Relaxed structures from a DFT study of P on C's site at the C core of the 90° Shockley partial in SiC (F-43m)

They can include metastable forms and reference structures, such as a clean host or a free molecule. Learned potentials proposed many of the starting structures, and made any amorphous part.

The defect in the dipole's cell (C287PSi288, charge +1), relaxed in r2SCAN:
576
Lattice="15.0888 -15.1411 0.0158 16.9147 15.1411 -0.0209 0 0 12.3218" pbc="T T T"
Si 17.465 -12.283 0.011
C 12.065 -10.41 0.01
Si 13.849 -9.772 0.01
C 8.441 -7.877 0.016
Si 15.613 -7.251 0.006
C 15.647 -5.361 0.005
C 20.928 -5.383 0.006
Si 22.7 -4.798 0.023
Si 6.6 -4.689 0.011
Si 17.434 -4.733 0.003
C 22.754 -2.908 0.026
C 27.859 -2.936 0.015
C 6.525 -2.801 0.005
C 17.539 -2.843 0.001
Si 2.877 -2.192 0.011
Si 14.033 -2.197 0.002
C 2.618 -0.306 0.032
C 14.291 -0.314 0.003
Si 0.817 0.322 0.005
Si 6.051 0.362 0.016
C 16.268 2.211 -0.002
C 21.625 2.171 0.003
C 27.313 2.153 0.019
Si 18.062 2.846 -0.005
Si 29.086 2.834 0.006
Si 12.819 2.896 -0.001
C 18.146 4.736 0.001
C 23.524 4.728 0.05
C 12.865 4.761 0.005
Si 25.355 5.344 0.011
Si 14.625 5.375 0.003
Si 19.936 5.365 0.007
C 9.341 7.237 -0.002
C 14.636 7.252 0.007
C 19.962 7.259 0.002
Si 11.106 7.841 0.021
Si 16.398 7.887 0
Si 21.748 7.901 0.007
C 16.364 9.774 -0.003
C 21.729 9.797 -0.004
Si 12.835 10.338 0.01
Si 18.127 10.411 -0.007
C 18.033 12.3 -0.014
Si 14.483 12.898 -0.013
Si 10.911 0.499 0.137
C 11.086 9.704 0.05
Si 24.527 -2.379 0.194
Si 23.39 2.847 0.259
C 25.077 -0.546 0.65
Si 8.812 0.505 1.166
C 26.606 -0.514 1.325
C 9.41 -2.731 1.448
C 14.744 -10.404 1.549
C 20.032 -10.366 1.53
Si 16.512 -9.769 1.548
C 11.131 -7.885 1.545
C 16.494 -7.883 1.545
C 21.777 -7.884 1.538
Si 12.933 -7.251 1.547
Si 18.264 -7.25 1.544
C 12.967 -5.351 1.547
C 18.294 -5.368 1.543
C 7.549 -5.292 1.547
Si 20.068 -4.755 1.546
Si 9.368 -4.656 1.508
Si 14.773 -4.728 1.546
C 20.15 -2.868 1.54
C 14.879 -2.836 1.547
Si 11.338 -2.151 1.526
Si 16.694 -2.204 1.539
C 22.172 -0.382 1.489
C 16.931 -0.318 1.526
Si 18.75 0.311 1.501
Si 30.188 0.309 1.517
C 3.263 2.23 1.534
C 13.642 2.218 1.54
C 18.931 2.202 1.536
C 8.447 2.318 1.465
Si 15.415 2.849 1.541
Si 4.985 2.905 1.516
Si 10.197 2.944 1.524
C 15.49 4.735 1.542
C 20.831 4.721 1.549
C 26.243 4.667 1.537
C 10.218 4.792 1.538
Si 6.698 5.4 1.507
Si 11.987 5.375 1.545
Si 17.266 5.371 1.541
C 17.288 7.261 1.541
Si 13.748 7.865 1.549
Si 19.065 7.898 1.541
C 19.04 9.791 1.536
Si 15.466 10.391 1.539
Si 20.819 10.438 1.535
C 15.377 12.277 1.528
Si 17.115 12.93 1.526
C 16.895 14.821 1.521
C 13.071 -12.936 1.555
Si 14.83 -12.293 1.554
Si 11.138 -9.799 1.551
Si 23.547 -7.301 1.551
Si 7.543 -7.22 1.56
C 23.545 -5.451 1.56
Si 25.299 -4.861 1.633
C 3.825 -2.809 1.555
Si 26.981 -2.351 1.563
Si 21.923 -2.278 1.556
Si 5.611 -2.141 1.568
C 5.338 -0.255 1.613
C 11.754 -0.3 1.589
Si 3.484 0.345 1.564
Si 13.497 0.327 1.558
Si 26.274 2.735 1.553
Si 20.741 2.816 1.558
Si 22.631 5.37 1.589
C 11.99 7.237 1.558
C 22.658 7.275 1.556
C 13.718 9.741 1.553
C 25.279 -3.021 1.731
C 24.369 2.107 1.692
Si 23.915 0.219 1.876
C 9.09 -0.277 2.892
Si 8.601 -2.102 3.021
C 29.284 -0.339 3.013
Si 21.334 0.268 3.02
Si 27.412 0.257 2.97
Si 7.578 2.947 3.014
C 7.58 4.801 3.042
C 15.722 -12.925 3.092
Si 17.471 -12.284 3.094
C 12.052 -10.423 3.087
C 17.398 -10.401 3.087
Si 13.839 -9.78 3.087
Si 19.153 -9.76 3.081
C 8.44 -7.882 3.095
C 13.824 -7.886 3.085
C 19.133 -7.887 3.082
Si 15.61 -7.255 3.085
Si 20.897 -7.276 3.08
Si 10.237 -7.227 3.083
C 15.647 -5.366 3.084
C 20.905 -5.417 3.085
C 10.257 -5.302 3.07
Si 22.671 -4.851 3.093
Si 12.082 -4.703 3.086
Si 17.432 -4.735 3.083
Si 6.651 -4.63 3.093
C 22.679 -3.022 3.09
C 27.858 -2.913 3.11
C 12.164 -2.806 3.095
C 17.535 -2.847 3.08
C 6.646 -2.666 3.091
Si 2.869 -2.194 3.089
Si 14.023 -2.191 3.09
Si 19.324 -2.225 3.078
C 2.627 -0.304 3.088
C 14.293 -0.309 3.111
C 19.543 -0.334 3.056
Si 0.83 0.324 3.072
Si 10.862 0.346 3.091
Si 16.097 0.323 3.086
C 11.011 2.235 3.059
C 16.271 2.211 3.08
C 21.642 2.16 3.099
C 27.244 2.159 3.061
C 5.823 2.352 3.068
Si 18.063 2.845 3.079
Si 29.039 2.82 3.061
Si 12.784 2.852 3.076
C 12.844 4.731 3.084
C 18.148 4.739 3.08
C 23.538 4.688 3.13
Si 25.348 5.334 3.087
Si 9.342 5.395 3.074
Si 14.613 5.36 3.082
Si 19.94 5.37 3.087
C 9.34 7.249 3.084
C 14.628 7.241 3.087
C 19.97 7.273 3.081
Si 11.11 7.836 3.106
Si 16.393 7.883 3.082
Si 21.762 7.923 3.089
C 11.097 9.688 3.136
C 16.361 9.77 3.079
C 21.759 9.84 3.077
Si 12.832 10.347 3.099
Si 18.124 10.41 3.074
C 18.028 12.298 3.066
Si 14.473 12.912 3.06
Si 6.015 0.503 3.215
Si 23.52 2.761 3.214
Si 24.361 -2.36 3.274
C 23.847 -0.518 3.732
Si 8.106 0.511 4.25
C 22.305 -0.503 4.402
C 8.437 2.32 4.549
C 13.041 -12.939 4.622
Si 14.814 -12.299 4.627
C 14.736 -10.409 4.628
C 20.031 -10.363 4.63
Si 11.151 -9.779 4.628
Si 16.507 -9.773 4.626
C 11.14 -7.873 4.622
C 16.49 -7.887 4.625
C 21.779 -7.88 4.621
Si 18.261 -7.255 4.622
Si 23.548 -7.288 4.638
Si 7.54 -7.225 4.635
Si 12.937 -7.247 4.624
C 12.972 -5.352 4.621
C 18.288 -5.375 4.624
C 23.547 -5.431 4.646
C 7.548 -5.298 4.632
Si 20.061 -4.768 4.623
Si 9.365 -4.66 4.622
Si 14.776 -4.729 4.623
C 20.137 -2.892 4.621
C 3.807 -2.825 4.623
C 14.885 -2.841 4.623
C 9.402 -2.734 4.618
Si 21.907 -2.331 4.612
Si 26.965 -2.28 4.636
Si 16.696 -2.205 4.62
Si 5.576 -2.141 4.628
C 26.738 -0.385 4.551
C 16.936 -0.319 4.62
Si 3.422 0.337 4.646
Si 13.431 0.338 4.647
Si 18.735 0.315 4.602
Si 30.159 0.308 4.572
C 3.258 2.23 4.622
C 13.627 2.219 4.62
C 18.934 2.207 4.616
Si 15.408 2.846 4.617
Si 20.754 2.825 4.618
Si 26.34 2.808 4.634
Si 4.982 2.911 4.62
Si 10.192 2.899 4.598
C 15.486 4.733 4.621
C 20.829 4.727 4.625
C 26.278 4.711 4.619
C 10.214 4.764 4.609
Si 6.7 5.399 4.593
Si 11.982 5.364 4.627
Si 17.263 5.369 4.619
Si 22.635 5.354 4.646
C 11.989 7.229 4.641
C 17.285 7.258 4.62
C 22.658 7.269 4.629
Si 13.748 7.861 4.629
Si 19.062 7.895 4.619
C 13.72 9.736 4.631
C 19.035 9.786 4.614
Si 15.465 10.394 4.618
Si 20.812 10.432 4.614
C 15.374 12.285 4.605
Si 17.114 12.933 4.603
C 16.892 14.825 4.585
Si 25.305 -4.835 4.687
C 25.283 -2.981 4.744
Si 11.294 -2.154 4.65
C 5.165 -0.281 4.682
C 11.572 -0.27 4.694
C 24.556 2.14 4.737
Si 24.992 0.253 4.954
C 7.826 -0.284 5.96
Si 21.507 0.259 6.045
C 10.272 -5.327 6.15
Si 8.32 -2.135 6.092
C 19.632 -0.337 6.102
C 29.365 -0.34 6.128
Si 27.573 0.26 6.084
C 21.673 2.162 6.13
C 5.875 2.257 6.144
Si 18.056 2.846 6.148
Si 7.588 2.934 6.102
C 7.579 4.789 6.128
Si 9.344 5.383 6.148
C 18.033 12.301 6.146
Si 14.476 12.904 6.145
C 15.716 -12.926 6.167
Si 17.465 -12.283 6.17
C 12.056 -10.415 6.169
C 17.398 -10.396 6.167
Si 13.841 -9.776 6.169
Si 19.151 -9.742 6.162
C 8.441 -7.878 6.176
C 13.824 -7.882 6.166
C 19.139 -7.868 6.163
Si 15.61 -7.253 6.166
Si 20.908 -7.256 6.162
Si 10.242 -7.237 6.162
C 15.646 -5.363 6.165
C 20.929 -5.381 6.167
Si 22.702 -4.791 6.183
Si 6.599 -4.689 6.17
Si 12.091 -4.714 6.161
Si 17.433 -4.734 6.163
C 22.756 -2.902 6.185
C 27.85 -2.921 6.171
C 6.525 -2.8 6.166
C 12.194 -2.824 6.16
C 17.538 -2.844 6.161
Si 2.877 -2.191 6.172
Si 14.032 -2.198 6.162
Si 19.335 -2.222 6.152
C 2.618 -0.306 6.193
C 14.29 -0.315 6.163
Si 0.817 0.323 6.164
Si 16.086 0.322 6.151
Si 6.052 0.363 6.177
C 16.264 2.211 6.156
C 27.267 2.157 6.164
C 11.067 2.344 6.153
Si 23.529 2.761 6.192
Si 29.05 2.831 6.151
Si 12.818 2.895 6.161
C 18.143 4.737 6.159
C 23.54 4.691 6.182
C 12.865 4.76 6.167
Si 25.348 5.338 6.159
Si 14.625 5.375 6.164
Si 19.934 5.367 6.158
C 9.341 7.238 6.158
C 14.636 7.251 6.168
C 19.96 7.262 6.16
Si 11.106 7.844 6.181
Si 16.398 7.888 6.161
Si 21.746 7.905 6.161
C 11.086 9.707 6.209
C 16.365 9.774 6.158
C 21.727 9.8 6.155
Si 12.831 10.348 6.168
Si 18.127 10.413 6.154
Si 24.527 -2.331 6.332
Si 10.911 0.499 6.298
C 25.064 -0.504 6.77
Si 8.812 0.505 7.327
C 26.597 -0.498 7.482
C 9.41 -2.731 7.608
C 22.173 -0.382 7.649
C 8.447 2.318 7.627
C 13.071 -12.936 7.697
Si 14.83 -12.293 7.706
C 14.744 -10.404 7.707
C 20.032 -10.366 7.691
Si 11.138 -9.798 7.71
Si 16.512 -9.769 7.707
C 11.131 -7.884 7.707
C 16.494 -7.883 7.705
C 21.777 -7.883 7.699
Si 12.934 -7.25 7.707
Si 18.264 -7.25 7.704
Si 23.547 -7.3 7.711
Si 7.543 -7.22 7.715
C 23.544 -5.45 7.72
C 12.967 -5.351 7.707
C 18.293 -5.368 7.704
C 7.549 -5.292 7.707
Si 20.067 -4.756 7.706
Si 9.368 -4.656 7.667
Si 14.774 -4.728 7.706
C 20.149 -2.869 7.7
C 3.825 -2.809 7.716
C 14.879 -2.836 7.708
Si 21.923 -2.279 7.714
Si 26.972 -2.34 7.718
Si 11.338 -2.151 7.687
Si 16.695 -2.205 7.699
Si 5.611 -2.141 7.728
C 11.754 -0.3 7.75
C 16.932 -0.318 7.686
Si 3.484 0.345 7.724
Si 13.497 0.327 7.719
Si 18.751 0.311 7.655
Si 30.185 0.309 7.67
C 3.263 2.23 7.693
C 13.642 2.218 7.702
C 18.932 2.202 7.678
Si 26.272 2.737 7.703
Si 15.415 2.849 7.7
Si 20.741 2.817 7.664
Si 4.985 2.905 7.676
Si 10.197 2.944 7.685
C 15.491 4.735 7.703
C 20.831 4.721 7.694
C 26.243 4.669 7.697
C 10.218 4.793 7.699
Si 6.698 5.4 7.668
Si 11.987 5.376 7.706
Si 17.266 5.371 7.7
Si 22.631 5.37 7.7
C 11.99 7.238 7.718
C 17.288 7.261 7.702
C 22.659 7.275 7.701
Si 13.748 7.866 7.708
Si 19.066 7.897 7.7
C 13.718 9.742 7.709
C 19.04 9.791 7.697
Si 15.465 10.392 7.698
Si 20.819 10.438 7.695
C 15.376 12.278 7.685
Si 17.114 12.93 7.684
C 16.893 14.821 7.679
Si 25.295 -4.852 7.785
C 5.338 -0.255 7.774
C 24.362 2.111 7.772
C 25.269 -3.007 7.873
Si 23.92 0.221 8.023
C 9.091 -0.277 9.053
Si 27.425 0.248 9.122
Si 23.37 2.854 9.141
C 15.721 -12.926 9.248
C 12.061 -10.417 9.247
C 17.398 -10.401 9.247
Si 13.847 -9.776 9.246
Si 19.152 -9.761 9.241
C 13.828 -7.883 9.246
C 19.132 -7.889 9.243
Si 15.613 -7.253 9.245
Si 20.895 -7.279 9.241
Si 10.24 -7.222 9.242
C 15.648 -5.364 9.244
C 20.901 -5.421 9.246
C 10.257 -5.299 9.23
Si 12.083 -4.7 9.247
Si 17.433 -4.734 9.243
C 17.536 -2.846 9.241
Si 2.869 -2.195 9.249
Si 19.324 -2.224 9.238
Si 8.601 -2.102 9.181
C 2.627 -0.305 9.248
C 19.543 -0.332 9.216
C 29.29 -0.34 9.172
Si 0.829 0.324 9.231
Si 16.099 0.323 9.246
Si 21.33 0.267 9.169
C 11.012 2.235 9.22
C 16.276 2.211 9.238
C 21.591 2.173 9.225
C 27.289 2.159 9.2
C 5.822 2.352 9.229
Si 18.069 2.844 9.231
Si 29.076 2.824 9.205
Si 7.578 2.946 9.175
Si 12.785 2.852 9.237
C 12.844 4.732 9.245
C 18.152 4.737 9.238
C 7.579 4.801 9.203
Si 25.356 5.342 9.235
Si 9.342 5.395 9.234
Si 14.614 5.36 9.243
Si 19.943 5.368 9.238
C 9.339 7.249 9.244
C 14.629 7.241 9.246
C 19.973 7.27 9.239
Si 16.394 7.882 9.242
Si 21.764 7.918 9.243
C 16.361 9.769 9.238
C 21.761 9.836 9.236
Si 18.124 10.409 9.235
C 18.028 12.297 9.226
Si 14.476 12.909 9.217
Si 17.471 -12.285 9.252
C 8.441 -7.878 9.255
Si 22.666 -4.86 9.253
Si 6.652 -4.631 9.253
C 22.669 -3.035 9.25
C 27.861 -2.92 9.259
C 12.165 -2.804 9.256
C 6.646 -2.667 9.252
Si 14.024 -2.19 9.251
C 14.294 -0.308 9.272
Si 10.862 0.346 9.252
C 23.52 4.729 9.262
Si 11.108 7.838 9.264
C 11.095 9.691 9.291
Si 12.834 10.342 9.253
Si 24.355 -2.39 9.416
Si 6.015 0.502 9.376
C 23.85 -0.561 9.877
Si 8.106 0.51 10.411
C 22.311 -0.499 10.558
C 26.79 -0.431 10.716
Si 30.167 0.306 10.733
C 8.436 2.32 10.71
C 16.896 14.824 10.745
C 13.052 -12.939 10.782
Si 14.824 -12.298 10.788
C 14.741 -10.407 10.789
C 20.03 -10.363 10.791
Si 16.511 -9.772 10.787
Si 11.179 -9.747 10.789
C 11.151 -7.854 10.783
C 16.491 -7.885 10.786
C 21.778 -7.882 10.782
Si 18.261 -7.254 10.783
Si 23.547 -7.291 10.799
Si 7.541 -7.224 10.797
Si 12.946 -7.236 10.785
C 18.288 -5.374 10.785
C 23.546 -5.435 10.807
C 7.549 -5.298 10.793
C 12.976 -5.345 10.782
Si 20.061 -4.769 10.784
Si 25.305 -4.845 10.847
Si 9.365 -4.659 10.783
Si 14.779 -4.726 10.784
C 20.137 -2.891 10.783
C 3.808 -2.828 10.784
C 14.887 -2.838 10.784
C 9.402 -2.733 10.779
Si 21.907 -2.333 10.772
Si 26.99 -2.319 10.795
Si 11.295 -2.153 10.811
Si 16.697 -2.204 10.782
Si 5.576 -2.142 10.789
C 5.164 -0.281 10.842
C 16.937 -0.317 10.781
Si 3.421 0.337 10.807
Si 13.432 0.339 10.808
Si 18.735 0.316 10.763
C 3.256 2.23 10.783
C 13.631 2.22 10.781
C 18.933 2.208 10.777
Si 15.414 2.846 10.777
Si 20.742 2.836 10.781
Si 4.98 2.91 10.781
Si 10.192 2.899 10.759
Si 26.559 2.881 10.783
C 15.489 4.733 10.782
C 20.827 4.729 10.786
C 26.308 4.748 10.779
C 10.214 4.764 10.77
Si 6.699 5.398 10.754
Si 11.982 5.365 10.787
Si 17.267 5.367 10.78
Si 22.624 5.361 10.808
C 11.988 7.23 10.8
C 17.287 7.256 10.781
C 22.659 7.269 10.79
Si 13.748 7.86 10.789
Si 19.065 7.892 10.78
C 13.72 9.734 10.79
C 19.036 9.783 10.775
Si 15.465 10.392 10.778
Si 20.813 10.428 10.774
C 15.375 12.283 10.764
Si 17.116 12.931 10.763
C 25.287 -2.987 10.903
C 11.573 -0.27 10.855
P 24.517 2.119 10.883
Si 25.054 0.002 11.147
C 7.825 -0.284 12.121
Si 21.502 0.259 12.216
C 15.715 -12.926 12.333
C 17.398 -10.396 12.329
Si 19.151 -9.742 12.323
C 13.828 -7.879 12.328
C 19.138 -7.869 12.324
Si 20.907 -7.258 12.323
Si 10.244 -7.232 12.325
C 10.272 -5.324 12.311
Si 12.092 -4.712 12.323
C 12.195 -2.822 12.322
Si 19.335 -2.221 12.315
Si 8.32 -2.135 12.253
C 19.63 -0.334 12.264
C 29.379 -0.345 12.293
Si 27.597 0.247 12.256
Si 16.087 0.322 12.313
C 5.874 2.257 12.305
C 11.068 2.344 12.314
Si 7.587 2.933 12.262
C 7.578 4.788 12.289
Si 9.344 5.382 12.309
